DFT results

Compound  Case  Theory  Remark  Intrinsic activation energy of the surface step, from the adsorbed reactant [eV]
*Rh(CH2CHCH2)(CO)2 → *Rh(CH2CHCH2)(CO) + *CO on Rh(211) (CO precoverage 7.5 nm⁻²)  surface cell area 1.07 nm²  r²SCAN+rVV10//rev-vdW-DF2  the same calculation in rev-vdW-DF2 missed its lab check on clean surfaces' barriers; the layer rearranges into a higher form than its reference, and a lower one may exist; the slab's lower magnetic state isn't used  0.47